{"compound": "molybdenum", "space_group": "Im-3m", "system": "compression ∥ [110], all other σij = 0", "method": "RPBE", "true compressive stress at 0.8% compression [GPa]": 2.25, "true compressive stress at 2% compression [GPa]": 5.74, "true compressive stress at 4% compression [GPa]": 11.6, "true compressive stress at 6% compression [GPa]": 17.6, "true compressive stress at 8% compression [GPa]": 23.2, "true compressive stress at 10% compression [GPa]": 27.9}
{"compound": "metallic rhodium", "space_group": "Fm-3m", "system": "compression ∥ [111], all other σij = 0", "method": "PBEsol", "remark": "past the first instability in r2SCAN", "true compressive stress at 12% compression [GPa]": 73.5, "true compressive stress at 14% compression [GPa]": 81.2, "true compressive stress at 15.1% compression [GPa]": 81.9, "true compressive stress at 16% compression [GPa]": 81.8, "true compressive stress at 16.5% compression [GPa]": 79.5, "true compressive stress at 17% compression [GPa]": 77.2}
{"compound": "TiN", "space_group": "Fm-3m", "system": "in compression along [110], other stresses relaxed", "method": "PBEsol", "true compressive stress at 0.8% compression [GPa]": 3.89, "true compressive stress at 2% compression [GPa]": 9.92, "true compressive stress at 4% compression [GPa]": 20.4, "true compressive stress at 6% compression [GPa]": 31.3, "true compressive stress at 8% compression [GPa]": 43.6, "true compressive stress at 10% compression [GPa]": 57.7}
{"compound": "gallia", "space_group": "C2/m", "system": "β-Ga2O3 structure, b < c < a, β = 104°, uniaxial compression along [100], all other stress components relaxed", "method": "r2SCAN", "true compressive stress at 0.8% compression [GPa]": 1.32, "true compressive stress at 2% compression [GPa]": 3.05, "true compressive stress at 4% compression [GPa]": 5.85, "true compressive stress at 6% compression [GPa]": 7.86, "true compressive stress at 8% compression [GPa]": 9.35, "true compressive stress at 8.8% compression [GPa]": 9.44}
{"compound": "nickel monosilicide", "space_group": "Pnma", "system": "MnP prototype, lattice parameters b < a < c, [001] compression with the remaining stresses relaxed to zero", "method": "RPBE", "remark": "not well converged with the k-mesh, so an early peak may not be real", "true compressive stress at 0.8% compression [GPa]": 0.97, "true compressive stress at 2% compression [GPa]": 2.47, "true compressive stress at 4% compression [GPa]": 4.67, "true compressive stress at 6% compression [GPa]": 6.90, "true compressive stress at 8% compression [GPa]": 8.20, "true compressive stress at 9% compression [GPa]": 8.23}
{"compound": "aluminium oxide", "space_group": "R-3c", "system": "corundum phase, [0001] compression, transverse and shear stresses relaxed", "method": "r2SCAN", "true compressive stress at 0.8% compression [GPa]": 3.73, "true compressive stress at 2% compression [GPa]": 9.38, "true compressive stress at 4% compression [GPa]": 18.9, "true compressive stress at 6% compression [GPa]": 28.5, "true compressive stress at 8% compression [GPa]": 38.3, "true compressive stress at 10% compression [GPa]": 48.1}
{"compound": "cobalt disilicide", "space_group": "Fm-3m", "system": "fluorite structure, uniaxial compression along [100], other stress components relaxed", "method": "r2SCAN", "true compressive stress at 12% compression [GPa]": 34.1}
{"compound": "silicon carbide", "space_group": "P6_3mc", "system": "4H, compression ∥ [10-10], uniaxial stress condition", "method": "RPBE", "true compressive stress at 0.8% compression [GPa]": 3.65, "true compressive stress at 2% compression [GPa]": 9.24, "true compressive stress at 4% compression [GPa]": 18.8, "true compressive stress at 6% compression [GPa]": 28.6, "true compressive stress at 8% compression [GPa]": 38.5, "true compressive stress at 10% compression [GPa]": 47.9}
{"compound": "GaN", "space_group": "P63mc", "system": "wurtzite structure, in compression along [10-10], other stresses relaxed", "method": "RPBE", "true compressive stress at 0.8% compression [GPa]": 2.15, "true compressive stress at 2% compression [GPa]": 5.37, "true compressive stress at 4% compression [GPa]": 10.7, "true compressive stress at 6% compression [GPa]": 15.8, "true compressive stress at 8% compression [GPa]": 20.8, "true compressive stress at 10% compression [GPa]": 25.3}
{"compound": "AlN", "space_group": "P63mc", "system": "wurtzite structure, in compression along [10-10], other stresses relaxed", "method": "RPBE", "true compressive stress at 0.8% compression [GPa]": 2.50, "true compressive stress at 2% compression [GPa]": 6.24, "true compressive stress at 4% compression [GPa]": 12.4, "true compressive stress at 6% compression [GPa]": 18.3, "true compressive stress at 8% compression [GPa]": 23.4, "true compressive stress at 10% compression [GPa]": 28.1}
{"compound": "silicon", "space_group": "Fd-3m", "system": "compression ∥ [110], all other σij = 0", "method": "PBEsol", "true compressive stress at 0.8% compression [GPa]": 1.28, "true compressive stress at 2% compression [GPa]": 3.29, "true compressive stress at 4% compression [GPa]": 6.79, "true compressive stress at 6% compression [GPa]": 10.4, "true compressive stress at 8% compression [GPa]": 13.7, "true compressive stress at 10% compression [GPa]": 16.3}
{"compound": "LN", "space_group": "R3c", "system": "LiNbO3 structure, under uniaxial compressive stress along [0001]", "method": "r2SCAN", "remark": "past the first instability in r2SCAN", "true compressive stress at 18% compression [GPa]": 38.3, "true compressive stress at 20% compression [GPa]": 42.3, "true compressive stress at 22% compression [GPa]": 46.1, "true compressive stress at 24% compression [GPa]": 49.6, "true compressive stress at 26% compression [GPa]": 52.5, "true compressive stress at 26.5% compression [GPa]": 52.9}
{"compound": "copper", "space_group": "Fm-3m", "system": "compression ∥ [100], all other σij = 0", "method": "RPBE", "true compressive stress at 0.8% compression [GPa]": 0.54, "true compressive stress at 2% compression [GPa]": 1.22, "true compressive stress at 4% compression [GPa]": 2.20, "true compressive stress at 6% compression [GPa]": 2.83, "true compressive stress at 8% compression [GPa]": 3.13, "true compressive stress at 8.8% compression [GPa]": 3.14}
{"compound": "tungsten disilicide", "space_group": "I4/mmm", "system": "C11b structure, uniaxial compression along [001], all other stress components relaxed", "method": "PBEsol", "remark": "past the first instability in r2SCAN", "true compressive stress at 30% compression [GPa]": 464.4}
{"compound": "tungsten", "space_group": "Im-3m", "system": "compression ∥ [100], all other σij = 0", "method": "r2SCAN", "true compressive stress at 0.8% compression [GPa]": 3.79, "true compressive stress at 2% compression [GPa]": 9.66, "true compressive stress at 4% compression [GPa]": 19.9, "true compressive stress at 6% compression [GPa]": 30.5, "true compressive stress at 8% compression [GPa]": 41.5, "true compressive stress at 10% compression [GPa]": 50.2}
{"compound": "nickel monoaluminide", "space_group": "Pm-3m", "system": "compression ∥ [111], all other σij = 0", "method": "RPBE", "true compressive stress at 0.8% compression [GPa]": 2.22, "true compressive stress at 2% compression [GPa]": 5.87, "true compressive stress at 4% compression [GPa]": 13.0, "true compressive stress at 6% compression [GPa]": 21.6, "true compressive stress at 8% compression [GPa]": 31.8, "true compressive stress at 10% compression [GPa]": 44.0}
{"compound": "indium(III) phosphide", "space_group": "F-43m", "system": "compression ∥ [111], all other σij = 0", "method": "r2SCAN", "true compressive stress at 0.8% compression [GPa]": 0.89, "true compressive stress at 2% compression [GPa]": 2.24, "true compressive stress at 4% compression [GPa]": 4.49, "true compressive stress at 6% compression [GPa]": 6.62, "true compressive stress at 8% compression [GPa]": 8.72, "true compressive stress at 10% compression [GPa]": 10.7}
{"compound": "lithium tantalate", "space_group": "R3c", "system": "LiNbO3 structure, under uniaxial compressive stress along [2-1-10]", "method": "RPBE", "true compressive stress at 0.8% compression [GPa]": 1.42, "true compressive stress at 2% compression [GPa]": 3.64, "true compressive stress at 4% compression [GPa]": 7.39, "true compressive stress at 6% compression [GPa]": 11.0, "true compressive stress at 8% compression [GPa]": 14.4, "true compressive stress at 10% compression [GPa]": 17.6}
{"compound": "molybdenum disilicide", "space_group": "I4/mmm", "system": "C11b structure, uniaxial compression along [110], all other stress components relaxed", "method": "r2SCAN", "true compressive stress at 0.8% compression [GPa]": 3.71, "true compressive stress at 2% compression [GPa]": 9.59, "true compressive stress at 4% compression [GPa]": 20.3, "true compressive stress at 6% compression [GPa]": 32.1, "true compressive stress at 8% compression [GPa]": 44.7, "true compressive stress at 10% compression [GPa]": 57.9}
{"compound": "ruthenium metal", "space_group": "P6_3/mmc", "system": "compression ∥ [10-10], all other σij = 0", "method": "RPBE", "true compressive stress at 0.8% compression [GPa]": 3.77, "true compressive stress at 2% compression [GPa]": 9.79, "true compressive stress at 4% compression [GPa]": 20.8, "true compressive stress at 6% compression [GPa]": 32.7, "true compressive stress at 8% compression [GPa]": 44.9, "true compressive stress at 10% compression [GPa]": 55.5}
{"compound": "C", "space_group": "Fd-3m", "system": "in compression along [110], other stresses relaxed", "method": "RPBE", "true compressive stress at 24% compression [GPa]": 421.4}
{"compound": "ruthenium aluminide", "space_group": "Pm-3m", "system": "compression ∥ [110], all other σij = 0", "method": "RPBE", "remark": "past the first instability in r2SCAN", "true compressive stress at 12% compression [GPa]": 31.8, "true compressive stress at 14% compression [GPa]": 32.8, "true compressive stress at 15% compression [GPa]": 32.4, "true compressive stress at 16% compression [GPa]": 29.1}
{"compound": "TiSi2", "space_group": "Fddd", "system": "C54 structure, axes b < a < c, in compression along [001], other stresses relaxed", "method": "r2SCAN", "remark": "past the first instability in r2SCAN", "true compressive stress at 16% compression [GPa]": 84.9, "true compressive stress at 16.6% compression [GPa]": 85.3, "true compressive stress at 18% compression [GPa]": 82.9}
{"compound": "tantalum metal", "space_group": "Im-3m", "system": "compression ∥ [111], all other σij = 0", "method": "PBEsol", "remark": "past the first instability in r2SCAN", "true compressive stress at 22% compression [GPa]": 150.0, "true compressive stress at 24% compression [GPa]": 189.5, "true compressive stress at 26% compression [GPa]": 239.6, "true compressive stress at 28% compression [GPa]": 297.7, "true compressive stress at 30% compression [GPa]": 378.2}